First-principles data

| Formula | Symmetry | Functional | Result |
|---|---|---|---|
| Mg-Rh-Zn compound Mg₆RhZn | I4/mmm | r²SCAN | imaginary dielectric function ε_2 (interband only) at 0.5 eV 71; imaginary dielectric function ε_2 (interband only) at 0.75 eV 51; imaginary dielectric function ε_2 (interband only) at 1 eV 39; imaginary dielectric function ε_2 (interband only) at 1.25 eV 31; imaginary dielectric function ε_2 (interband only) at 1.5 eV 31; imaginary dielectric function ε_2 (interband only) at 2 eV 23 |
| Mg2RhSi3 | P63/mmc | r²SCAN | imaginary dielectric function ε_2 (interband only) at 0.5 eV 45; imaginary dielectric function ε_2 (interband only) at 0.75 eV 29; imaginary dielectric function ε_2 (interband only) at 1 eV 25; imaginary dielectric function ε_2 (interband only) at 1.25 eV 21; imaginary dielectric function ε_2 (interband only) at 1.5 eV 22; imaginary dielectric function ε_2 (interband only) at 2 eV 29 |
| Sc-Ni-Pd compound Sc₃NiPd | P2₁/m | r²SCAN | imaginary dielectric function ε_2 (interband only) at 3 eV 12; imaginary dielectric function ε_2 (interband only) at 5 eV 8.2 |
| Nb4CTe5 | C2/m | r²SCAN | imaginary dielectric function ε_2 (interband only) at 3 eV 14; imaginary dielectric function ε_2 (interband only) at 5 eV 9.5 |
| Ba3Nb2O5S2 | I4/mmm | r²SCAN | imaginary dielectric function ε_2 (interband only) at 0.5 eV 0.61; imaginary dielectric function ε_2 (interband only) at 0.75 eV 3.2; imaginary dielectric function ε_2 (interband only) at 1 eV 17; imaginary dielectric function ε_2 (interband only) at 1.25 eV 6.7; imaginary dielectric function ε_2 (interband only) at 1.5 eV 0.24; imaginary dielectric function ε_2 (interband only) at 2 eV 0.21 |
| Hf-Ag-Zn compound HfAgZn₂ | Cmcm | r²SCAN | imaginary dielectric function ε_2 (interband only) at 0.5 eV 51; imaginary dielectric function ε_2 (interband only) at 0.75 eV 41; imaginary dielectric function ε_2 (interband only) at 1 eV 39; imaginary dielectric function ε_2 (interband only) at 1.25 eV 33; imaginary dielectric function ε_2 (interband only) at 1.5 eV 25; imaginary dielectric function ε_2 (interband only) at 2 eV 19 |
| La-Cu-Al compound LaCuAl₃ | I4mm | r²SCAN | imaginary dielectric function ε_2 (interband only) at 0.5 eV 48; imaginary dielectric function ε_2 (interband only) at 0.75 eV 42; imaginary dielectric function ε_2 (interband only) at 1 eV 33; imaginary dielectric function ε_2 (interband only) at 1.25 eV 33; imaginary dielectric function ε_2 (interband only) at 1.5 eV 27; imaginary dielectric function ε_2 (interband only) at 2 eV 25 |
| Cl₂H₂I | C2/c | r²SCAN+rVV10 | imaginary dielectric function ε_2 (interband only) at 3 eV 1.1; imaginary dielectric function ε_2 (interband only) at 5 eV 0.11 |
| Y-Al-Sn compound Y₂Al₂Sn | P4/mbm | r²SCAN | imaginary dielectric function ε_2 (interband only) at 3 eV 15; imaginary dielectric function ε_2 (interband only) at 5 eV 7.4 |
| AsBaCu₂Sb | P4/nmm | r²SCAN | imaginary dielectric function ε_2 (interband only) at 3 eV 15; imaginary dielectric function ε_2 (interband only) at 5 eV 7.7 |
| Sc-Ru-Cu compound ScRuCu₂ | P4/mmm | r²SCAN | imaginary dielectric function ε_2 (interband only) at 0.5 eV 13; imaginary dielectric function ε_2 (interband only) at 0.75 eV 24; imaginary dielectric function ε_2 (interband only) at 1 eV 29; imaginary dielectric function ε_2 (interband only) at 1.25 eV 39; imaginary dielectric function ε_2 (interband only) at 1.5 eV 39; imaginary dielectric function ε_2 (interband only) at 2 eV 32 |
| Zr2Ti3Ir | P63/mmc | r²SCAN | imaginary dielectric function ε_2 (interband only) at 3 eV 18; imaginary dielectric function ε_2 (interband only) at 5 eV 12 |
| Y-Pd-Cu compound Y₄Pd₂Cu | R3̄m | r²SCAN | imaginary dielectric function ε_2 (interband only) at 0.5 eV 102; imaginary dielectric function ε_2 (interband only) at 0.75 eV 63; imaginary dielectric function ε_2 (interband only) at 1 eV 30; imaginary dielectric function ε_2 (interband only) at 1.25 eV 18; imaginary dielectric function ε_2 (interband only) at 1.5 eV 12; imaginary dielectric function ε_2 (interband only) at 2 eV 7.7 |
| strontium gold silicide Sr₂AuSi₂ | C2/m | r²SCAN | imaginary dielectric function ε_2 (interband only) at 3 eV 11; imaginary dielectric function ε_2 (interband only) at 5 eV 6.4 |
| Ti-Ru compound Ti₅Ru₃ | P4/mmm | r²SCAN | imaginary dielectric function ε_2 (interband only) at 3 eV 24; imaginary dielectric function ε_2 (interband only) at 5 eV 12 |
| ScNi2Cu4 | I4/mmm | r²SCAN | imaginary dielectric function ε_2 (interband only) at 0.5 eV 108; imaginary dielectric function ε_2 (interband only) at 0.75 eV 84; imaginary dielectric function ε_2 (interband only) at 1 eV 49; imaginary dielectric function ε_2 (interband only) at 1.25 eV 28; imaginary dielectric function ε_2 (interband only) at 1.5 eV 19; imaginary dielectric function ε_2 (interband only) at 2 eV 18 |
| CaY3Au4 | R-3m | r²SCAN | imaginary dielectric function ε_2 (interband only) at 3 eV 7.2; imaginary dielectric function ε_2 (interband only) at 5 eV 6.3 |
| Mg-Ir-Pt-Ga compound MgIrPtGa | F4̄3m | r²SCAN | imaginary dielectric function ε_2 (interband only) at 3 eV 11; imaginary dielectric function ε_2 (interband only) at 5 eV 6.1 |
| strontium platinum germanide SrPt₃Ge₂ | P6₃/mmc | r²SCAN | imaginary dielectric function ε_2 (interband only) at 0.5 eV 45; imaginary dielectric function ε_2 (interband only) at 0.75 eV 19; imaginary dielectric function ε_2 (interband only) at 1 eV 13; imaginary dielectric function ε_2 (interband only) at 1.25 eV 12; imaginary dielectric function ε_2 (interband only) at 1.5 eV 7.9; imaginary dielectric function ε_2 (interband only) at 2 eV 9.4 |
| Ba-Pd-Au-Bi compound Ba₂Pd₆AuBi | R3̄ | r²SCAN | imaginary dielectric function ε_2 (interband only) at 0.5 eV 67; imaginary dielectric function ε_2 (interband only) at 0.75 eV 46; imaginary dielectric function ε_2 (interband only) at 1 eV 31; imaginary dielectric function ε_2 (interband only) at 1.25 eV 23; imaginary dielectric function ε_2 (interband only) at 1.5 eV 20; imaginary dielectric function ε_2 (interband only) at 2 eV 15 |
| Y3Rh5B2 | P4/mbm | r²SCAN | imaginary dielectric function ε_2 (interband only) at 3 eV 10; imaginary dielectric function ε_2 (interband only) at 5 eV 10 |
| lanthanum platinum silicide La₂Pt₅Si | Imm2 | r²SCAN | imaginary dielectric function ε_2 (interband only) at 3 eV 12; imaginary dielectric function ε_2 (interband only) at 5 eV 8.4 |
| magnesium palladium antimonide MgPd₃Sb | P2/m | r²SCAN | imaginary dielectric function ε_2 (interband only) at 0.5 eV 48; imaginary dielectric function ε_2 (interband only) at 0.75 eV 36; imaginary dielectric function ε_2 (interband only) at 1 eV 37; imaginary dielectric function ε_2 (interband only) at 1.25 eV 33; imaginary dielectric function ε_2 (interband only) at 1.5 eV 26; imaginary dielectric function ε_2 (interband only) at 2 eV 17 |
| magnesium cobalt phosphide MgCo₄P₂ | P4₂/mnm | r²SCAN | imaginary dielectric function ε_2 (interband only) at 0.5 eV 61; imaginary dielectric function ε_2 (interband only) at 0.75 eV 51; imaginary dielectric function ε_2 (interband only) at 1 eV 40; imaginary dielectric function ε_2 (interband only) at 1.25 eV 38; imaginary dielectric function ε_2 (interband only) at 1.5 eV 35; imaginary dielectric function ε_2 (interband only) at 2 eV 21 |
| silver aluminum sulfide Ag₂AlS₃ | Imm2 | r²SCAN | imaginary dielectric function ε_2 (interband only) at 3 eV 0.60; imaginary dielectric function ε_2 (interband only) at 5 eV 5.1 |
| La-Mg-Rh-Au compound La₂Mg₄RhAu | Amm2 | r²SCAN | imaginary dielectric function ε_2 (interband only) at 0.5 eV 73; imaginary dielectric function ε_2 (interband only) at 0.75 eV 42; imaginary dielectric function ε_2 (interband only) at 1 eV 31; imaginary dielectric function ε_2 (interband only) at 1.25 eV 25; imaginary dielectric function ε_2 (interband only) at 1.5 eV 21; imaginary dielectric function ε_2 (interband only) at 2 eV 21 |
| CrCoNiRh | Pmmm | r²SCAN | imaginary dielectric function ε_2 (interband only) at 0.5 eV 60; imaginary dielectric function ε_2 (interband only) at 0.75 eV 45; imaginary dielectric function ε_2 (interband only) at 1 eV 44; imaginary dielectric function ε_2 (interband only) at 1.25 eV 45; imaginary dielectric function ε_2 (interband only) at 1.5 eV 43; imaginary dielectric function ε_2 (interband only) at 2 eV 45 |
| strontium scandium hafnium arsenide Sr₃ScHf₂As₆ | C2/m | r²SCAN+rVV10 | imaginary dielectric function ε_2 (interband only) at 0.5 eV 15; imaginary dielectric function ε_2 (interband only) at 0.75 eV 10; imaginary dielectric function ε_2 (interband only) at 1 eV 5.7; imaginary dielectric function ε_2 (interband only) at 1.25 eV 12; imaginary dielectric function ε_2 (interband only) at 1.5 eV 12; imaginary dielectric function ε_2 (interband only) at 2 eV 12 |
| Ti-Pd compound Ti₂Pd₅ | C2/c | r²SCAN | imaginary dielectric function ε_2 (interband only) at 0.5 eV 84; imaginary dielectric function ε_2 (interband only) at 0.75 eV 57; imaginary dielectric function ε_2 (interband only) at 1 eV 36; imaginary dielectric function ε_2 (interband only) at 1.25 eV 29; imaginary dielectric function ε_2 (interband only) at 1.5 eV 27; imaginary dielectric function ε_2 (interband only) at 2 eV 25 |
| Zr2ZnAl | I4/mmm | r²SCAN | imaginary dielectric function ε_2 (interband only) at 0.5 eV 56; imaginary dielectric function ε_2 (interband only) at 0.75 eV 51; imaginary dielectric function ε_2 (interband only) at 1 eV 30; imaginary dielectric function ε_2 (interband only) at 1.25 eV 21; imaginary dielectric function ε_2 (interband only) at 1.5 eV 20; imaginary dielectric function ε_2 (interband only) at 2 eV 16 |
| Sr3Pt4Ga7 | C2/m | r²SCAN | imaginary dielectric function ε_2 (interband only) at 3 eV 8.9; imaginary dielectric function ε_2 (interband only) at 5 eV 5.8 |
| Ta-Fe-Co-Ni compound TaFeCoNi | Pmmm | r²SCAN | imaginary dielectric function ε_2 (interband only) at 3 eV 27; imaginary dielectric function ε_2 (interband only) at 5 eV 10 |